A gain peak (mostly the symmetric C-H stretch of CH3 bonded to O) in the infrared difference spectrum (after less before, reacting groups only, field normal to the surface, 20 cm-1 line width) of the step MeOH → OMe* + H* (MeOH dissociates at a bond to H) on Ru(0001), with a quarter layer of O in hcp hollows (2×2) (cell covering 1.0 square nanometres) was studied in r2SCAN+rVV10 (remark: not checked against measurements; the product may have lower forms), where its infrared intensity gained (per cell, as that of one line of the same height) equals 18 km/mol.

Within r2SCAN-D4//ωB97X-D3(BJ), the gas-phase ligand exchange Cu(iPr-amd) + SiH(CH3)3 → CuH + Si(CH3)3(N(C(CH3)(NCH(CH3)2))(CH(CH3)2)) (iPr-amd: N,N'-diisopropylacetamidinate) (remark: not checked against measurements; the saddle lies below the separated products) is found to have an activation enthalpy at 298 K (from separated reactants, singlet path) of -19.5 kJ/mol.

A vacancy of N next to interstitial H in beta-Si3N4 (P63/m) (on the N site with 3 Si neighbours at a mean 1.73 Å, net spin 0 μB at charge +2 and 1 μB at charge +1) was studied in HSE06 (remark: one charge is never the lowest (negative U)), where its mass-weighted displacement ΔQ between the charge states (+2/+1) equals 3.49 amu^½ Å and its largest displacement of an atom between the charge states (+2/+1) equals 0.55 Å.

An ordered monolayer of the carboxylic acid C8H8O2 (R-COOH → RCOO* + ½ H2, R = benzyl) on (111) face of bare iridium (5.24 molecules/nm², 2 per cell) was studied in r2SCAN+rVV10 on rev-vdW-DF2 geometries (remark: not checked against measurements; a thicker slab probably binds a little more strongly), where its reaction energy per molecule (from the uncoated surface and the gas, negative if favourable) equals -1.22 eV.

Within DD-PBE0 on HSE06 geometries, the point defect Irᵢ in wurtzite GaN (P6₃mc) (charge +2, spin 1/2, about Cs symmetry, nucleus: Ga with 4 N at 1.92 to 1.96 Å, 5.45 Å from the atom with the most spin) (remark: this charge is never the stable one) is found to have a quadrupole coupling eQVzz/h of ⁶⁹Ga of -10.1 MHz and a net spin on the atom (in its Voronoi cell) of 0.003 electrons.

The removal of one surface atom as VCl4(g) on initially clean VN(100) with 3.0 nm⁻² of N replaced, each by 3 Cl (simulation cell with a 0.67 nm² cross-section parallel to the surface) was studied in RPBE//r2SCAN+rVV10 (remark: not checked against measurements; a rebuilt layer, which a real surface needn't reach; an upper bound; its electronic state is in doubt), where its removal energy (at the easiest site found, with any ligands taken from the surface) equals 0.16 eV.

Within HSE06, the (La_{Hf} + C_{O}) complex in m-HfO₂ (3-fold Hf-coordinated O site, mean distance 2.08 Å, total magnetic moment 0 μB for q = +3 and 1 μB for q = +2) (remark: it has rearranged away from the named sites) is found to have a transition level above valence band (+3/+2) of 3.05 eV and a transition level below conduction band (+3/+2) of 2.67 eV.

The etch step (*O)2SiF(OH) + HF(g) + H2O(g) → (*O)2SiF2 + H2O(g) + H2O(g) (HF replacing OH, with H2O as the proton's relay) on α-quartz SiO₂(0001) slab at a geminal hydroxyl coverage of 9.7 OH/nm² (computational cell spanning 1.44 nm² in the surface plane) was studied in HSE06-D3(BJ)//r2SCAN+rVV10 (remark: not checked against measurements), where its co-adsorption energy of both molecules before reaction (negative if bound) equals -1.04 eV, its reaction energy (from the separated reactants to the separated products) equals 0.12 eV, its reaction energy (from the separated reactants to the adsorbed products, before desorption) equals -0.94 eV and its desorption energy of both gaseous products equals 1.06 eV.

Within HSE06, the (Siᵢ + Ge_{Si}) complex in diamond cubic Si (Fd3̄m) (spin-polarized, total moment 0 μB at charge state +2 and 1 μB at charge state +1) (remark: one charge is never the lowest (negative U)) is found to have a mass-weighted displacement ΔQ between the charge states (+2/+1) of 2.89 amu^½ Å and a largest displacement of an atom between the charge states (+2/+1) of 0.47 Å.

Within PBEsol on r2SCAN+rVV10 geometries, a 4-cation-layer (101̄0) free-standing slab of La₂O₃ in the hexagonal P-3m1 phase (Miller indices referred to a 3.9 × 3.9 × 6.1 Å cell, 2×1 surface cell, 2 HF adsorbed per 48 Å² cell on each surface) (remark: not checked against measurements; sensitive to the arrangement of H) is found to have a magnitude of the difference between its faces' vacuum levels of 0.01 eV.

The (Mg_{Ga} + Mg_{Ga}) complex in beta-Ga₂O₃ (C2/m) (charge 0, spin 1, on the Ga site with 4 O at a mean 1.84 Å and the Ga site with 6 O at a mean 2.00 Å, about C1 symmetry, nucleus: Ga with 4 O at 1.81 to 1.90 Å, 4.82 Å from the atom with the most spin) was studied in HSE06, where its quadrupole coupling eQVzz/h of ⁶⁹Ga equals 29.5 MHz, its field-gradient asymmetry η equals 0.63, its net spin on the atom (in its Voronoi cell) equals -0.006 electrons, its net s spin on the atom (in its PAW sphere) equals -0.004 electrons, its net p spin on the atom (in its PAW sphere) equals -0.008 electrons and its net d spin on the atom (in its PAW sphere) equals 0.004 electrons.

The (W_{Hf} + Sc_{Hf}) complex in ordered Hf₀.₅Zr₀.₅O₂ (Pc) (polar orthorhombic phase, Hf and Zr in alternate (001) planes, charge 0, spin 1/2, about C1 symmetry, nucleus: Zr with 7 O at 2.03 to 2.25 Å, 3.47 Å from the atom with the most spin) was studied in r2SCAN on HSE06 geometries (remark: hardly checked against measurements for such a metal; the isotropic part lacks core polarization; in a test radical the isotropic part was over 25% off the all-electron value), where its axial ⁹¹Zr hyperfine coupling b (A∥ = a + 2b) equals -0.38 MHz.

a C vacancy with added H near the interface of nitrided SiO2 on the polar faces of 4H-SiC (3.8 Å into 4H-SiC from interface 1, Si face (0001) of 4H-SiC against nitrided SiO₂) was studied in r2SCAN (remark: one site in one model; the passivant doesn't stay bonded at the defect; the defect moves or rebonds away from this site; the same calculation in HSE06 missed its lab check), where its transition level above valence band of 4H-SiC (0/-1) equals 1.98 eV.

Within r2SCAN+rVV10, the reaction Si-C + H2S → Si-SH + H-C of one molecule with one Si-C bond in amorphous SiC:H dielectric whose H atomic fraction is 42% (represented by Si₄₀C₄₄H₆₀) (one site picked for a low TS, d(Si–C) = 1.9 Å, CN(attacked Si) = 4 C, CN(leaving C) = 4 Si, ∠Si–C–Si = 84°, 104°, 136° to the bond) (remark: this method missed its lab check on reaction energies; the glass is a bond-switching model) is found to have a reaction energy (from the free gas and the empty glass, negative if favourable) of 0.63 eV.

adsorbed HfHNF on Hf/N-terminated HfN(100) was studied in rev-vdW-DF2, where its net Bader charge on the adsorbate equals -0.92 e, its work function change on adsorption (one adsorbate per 1.03 nm²) equals 0.36 eV and its highest harmonic wavenumber of the adsorbate equals 1320 cm-1.

The reaction Ta-O + CH3OH → Ta-OCH3 + H-O of one molecule with one Ta-O bond in vitreous Ta₂O₅ (arithmetic mean across 3 typical bonds) was studied in r2SCAN+rVV10 (remark: this method missed its lab check on reaction energies; a learned potential made the glass; the search is unsure in glasses with a metal; at some sites the attacked bond doesn't fully break; at some sites it includes a lasting rearrangement of the glass), where its reaction energy (from the free gas and the empty glass, negative if favourable) equals 1.09 eV.

Within harmonic transition-state theory on RPBE//rev-vdW-DF2, the MoF₅–F bond-breaking step MoF₆* → MoF₅* + F* on Si-terminated Mo₃Si(110) with 3.0 N(CH₃)₂ nm⁻² preadsorbed (1.35 nm² of surface per periodic cell) (remark: the layer rearranges into a higher form than its reference, and a lower one may exist; any barrier to entering the layer is left out; may be too fast, as any rise to the separated fragments isn't counted) is found to have a log10 of the reaction probability per collision from the gas (300 °C, if the layer doesn't block it) of -5.0.

Within HSE06 on r2SCAN geometries, an In atom (bonded to 5 O; to 6 O without the defect; 2.61 Å from the defect) at an O vacancy (charge +2; the missing O was bonded to 2 In and 2 Ga; nearest metals Ga at 2.3 Å, In at 2.3 Å, Ga at 2.4 Å, In at 2.6 Å and Ga at 3.4 Å) in a-InGaO (In:Ga = 3:1) (remark: such values missed their lab check, which had only other elements; a learned potential made the glass; includes a lasting rearrangement of the glass) is found to have a quadrupole coupling C_Q of ¹¹⁵In of -249 MHz.

polar orthorhombic ZrO₂ (space group Pca2_1) with 6.25% of the cations replaced by Sc and 3.12% of the anions replaced by Cl (zero stress, single Zr₃₀Sc₂O₆₂Cl₂ SQS cell, homogeneous polarization switching with polar and spacer layers interchanged) was studied in r2SCAN+rVV10 (remark: this method missed its lab check; real films switch at far lower fields), where its intrinsic coercive field from the path's steepest slope (forward) equals 10.2 MV/cm and its intrinsic coercive field from the path's steepest slope (backward) equals 1.0 MV/cm.

a shorted capacitor of polar (Pca21) Hf0.5Zr0.5O2 (111) between Pt(111) electrodes (6 cation planes thick, ordered alloy, fcc Pt strained to fit the film, abrupt single-domain model, polarization counted from cubic fluorite, polarized from bottom to top, with one O vacancy just under cation plane 3 from the bottom (by its place in the cubic fluorite), on a site that is threefold in the bulk, one per 45 Å², neutral cell) was studied in PBEsol with a finer k-mesh on r2SCAN+rVV10 geometries (remark: not checked against measurements; an electrode reconstructed; includes a local reversal of the film's polarization; the defect may be spread over several sites; includes a change in the film far from the defect; includes a slide or shear of the stack; includes the electrode's rearranging), where its vacancy formation energy (relative to O2 at 0 K, uncorrected) equals 3.78 eV.

The (V_{Si} + F_{O}) complex in zircon (ZrSiO₄) (charge 0, spin 1/2, about Cs symmetry, nucleus: Si with 4 O at 1.62 to 1.64 Å, 3.38 Å from the atom with the most spin) was studied in PBEsol on HSE06 geometries (remark: the isotropic part lacks core polarization), where its isotropic ²⁹Si hyperfine coupling a equals 0.38 MHz and its axial ²⁹Si hyperfine coupling b (A∥ = a + 2b) equals -0.35 MHz.

a free-standing (001) film of 6 cation layers cut from polar orthorhombic (Pca21) ZrO2 (polar axis c, with 1 × (O²⁻ added on the positive face and O²⁻ taken off on the negative face) per 27 Å² cell, faces named by its polarization as cut) was studied in r2SCAN on r2SCAN+rVV10 geometries (remark: not checked against measurements; the film left that phase as it relaxed, and what it became depends on the search), where its excess energy per surface area (mean of both faces, relative to the crystal) equals 1.426 J/m², its energy relative to the bulk monoclinic (P21/c) phase equals 446.0 meV per cation and its vacuum level at the polarization's positive face minus that at its negative face equals 0.00 eV.

Within DD-PBE0 on HSE06 geometries, the (Li_{Zn} + Cu_{Zn}) complex in wurtzite ZnO (charge 0, spin 1, about Cs symmetry, nucleus: Zn with 4 O at 1.95 to 2.04 Å, 3.23 Å from the atom with the most spin, mean of 2 alike) is found to have a quadrupole coupling eQVzz/h of ⁶⁷Zn of 12.1 MHz and a net spin on the atom (in its Voronoi cell) of 0.005 electrons.

gaseous AlHCl2 (name: dichlorohydridoaluminium) was studied in G0W0@ωB97X-D3(BJ)//ωB97X-D3(BJ) (remark: not checked against measurements), where its binding energy of occupied level 2 (counted from the highest, with levels of like energy grouped) equals 12.3 eV, its binding energy of occupied level 3 (counted from the highest, with levels of like energy grouped) equals 12.9 eV, its binding energy of occupied level 4 (counted from the highest, with levels of like energy grouped) equals 13.4 eV, its binding energy of occupied level 5 (counted from the highest, with levels of like energy grouped) equals 13.8 eV, its binding energy of occupied level 6 (counted from the highest, with levels of like energy grouped) equals 15.7 eV and its binding energy of occupied level 7 (counted from the highest, with levels of like energy grouped) equals 25.3 eV.